Calculated properties

At the DFT-r2SCAN level, WAlO4 [C2/m] (+1% biaxial strain in the (010) plane) shows an energy relative to the unstrained structure of 3.228 meV atom⁻¹ and an average in-plane stress (tensile positive) of 5.149 GPa.
According to AM05, Sr2Ca2Bi2S [I4/mmm] (-4.5% uniaxial strain along [001]) has an energy relative to the unstrained structure of 18.97 meV atom⁻¹ and a uniaxial normal stress (compression negative) of -4.247 GPa.
At the SevenNet-0 (machine-learned potential) level, 1T-PtTe₂ (ε_biax = -1.6% in the (0001) plane) shows an energy relative to the unstrained structure of 1.527 meV atom⁻¹ and an average in-plane stress (tensile positive) of -0.224 GPa.
At the DFT-r2SCAN level, wurtzite ZnTe [#186] (ε_biax = -1.2% in the (0001) plane) shows an energy relative to the unstrained structure of 2.905 meV atom⁻¹ and an average in-plane stress (tensile positive) of -1.323 GPa.
According to DFT-PBEsol, 2H-ZnSe (ε_biax = +1% in the (112̄0) plane) has an energy relative to the unstrained structure of 1.452 meV atom⁻¹ and an average in-plane stress (tensile positive) of 1.155 GPa.
At the vdW-DF3-opt1 level, Cd₂SiS₄ [#121] (+2% uniaxial deformation along [100]) shows an energy relative to the unstrained structure of 0.824 meV atom⁻¹ and a uniaxial normal stress (compression negative) of 0.563 GPa.
At the SevenNet-0 (machine-learned potential) level, Rb₂CdF₄ [#139] (ε_biax = +0.8% in the (001) plane) shows an energy relative to the unstrained structure of 0.504 meV atom⁻¹ and an average in-plane stress (tensile positive) of 0.491 GPa.
At the DFT-HSE06 level, gupeiite (Fe₃Si) (-3.6% uniaxial deformation along [110]) (remark: doubtful: the reference from which the result counts may be unsound) shows an energy relative to the unstrained structure of -54.73 meV atom⁻¹ and a uniaxial normal stress (compression negative) of 5.324 GPa.
According to DFT-r2SCAN, CaC2-type BaO₂ (+0.75% uniaxial deformation along [110]) has an energy relative to the unstrained structure of 0.305 meV atom⁻¹ and a uniaxial normal stress (compression negative) of 0.990 GPa.
At the r2SCAN+SOC level, InAu₂Sb [#166] (+2.4% uniaxial deformation along [11̄00]) (remark: doubtful) shows an energy relative to the unstrained structure of 1.410 meV atom⁻¹.
According to r2SCAN+D4, ordered BiSeI₀.₅Br₀.₅ [#6] (+1.6% uniaxial deformation along [001]) has an energy relative to the unstrained structure of 0.836 meV atom⁻¹ and a uniaxial normal stress (compression negative) of 0.501 GPa.
According to r2SCAN+rVV10, Na2LaO6I [R-3] (-1% biaxial strain in the (11-20) plane) has an energy relative to the unstrained structure of 1.576 meV atom⁻¹ and an average in-plane stress (tensile positive) of -1.873 GPa.
According to r2SCAN+D3(BJ)-ATM, ordered In₀.₇₅Al₀.₂₅As [#156] (ε_biax = +0.75% in the (0001) plane) has an energy relative to the unstrained structure of 1.263 meV atom⁻¹ and an average in-plane stress (tensile positive) of 0.999 GPa.
At the r2SCAN+rVV10 level, Al4As3Sb [Pmm2] (+1% biaxial strain in the (001) plane, other dimensions held) shows an energy relative to the unstrained structure of 2.321 meV atom⁻¹ and an average in-plane stress (tensile positive) of 1.551 GPa.
At the DFT-r2SCAN level, Ba3In2O6 [I4/mmm] (+1% biaxial strain in the (110) plane) shows an energy relative to the unstrained structure of 2.134 meV atom⁻¹ and an average in-plane stress (tensile positive) of 1.935 GPa.
At the N12 level, ordered In₀.₅Al₀.₅P [#156] (ε_biax = +1.5% in the (0001) plane) shows an energy relative to the unstrained structure of 5.202 meV atom⁻¹ and an average in-plane stress (tensile positive) of 2.491 GPa.
At the MACE-MPA-0 (machine-learned potential) level, BaPt₃ [#166] (-4.5% uniaxial deformation along [112̄0]) shows an energy relative to the unstrained structure of 30.98 meV atom⁻¹ and a uniaxial normal stress (compression negative) of -8.648 GPa.
According to DFT-r2SCAN, Sc3NiCu2 [Cmmm] (+3% biaxial strain in the (001) plane) (remark: doubtful) has an energy relative to the unstrained structure of 13.35 meV atom⁻¹.
According to DFT-PBEsol, K₂AgSbO₄ [#82] (ε_biax = +1% in the (001) plane) has an energy relative to the unstrained structure of 0.743 meV atom⁻¹ and an average in-plane stress (tensile positive) of 0.684 GPa.
At the SevenNet-0+D3(BJ) (machine-learned potential) level, MnTe [#36] (ε_biax = +2.4% in the (100) plane) (remark: doubtful) shows an energy relative to the unstrained structure of 5.515 meV atom⁻¹ and an average in-plane stress (tensile positive) of 1.178 GPa.
At the BLYP level, Cu₂ScAlSe₄ [#121] (ε_biax = +1% in the (001) plane) shows an energy relative to the unstrained structure of 1.026 meV atom⁻¹ and an average in-plane stress (tensile positive) of 0.674 GPa.
At the GFN1-xTB (tight binding) level, InAlPAs [R3m] (+1% biaxial strain in the (0001) plane) shows an energy relative to the unstrained structure of 1.741 meV atom⁻¹ and an average in-plane stress (tensile positive) of 1.174 GPa.
According to EAM (force field), MgZrNi₂ [#225] (under +0.75% shear between [001] and [110]) has an energy relative to the unstrained structure of 0.192 meV atom⁻¹ and a σ_shear of 0.512 GPa.
At the rev-vdW-DF2 level, γ-GaSe (+1.6% uniaxial deformation along [11̄00]) shows an energy relative to the unstrained structure of 1.598 meV atom⁻¹ and a uniaxial normal stress (compression negative) of 1.284 GPa.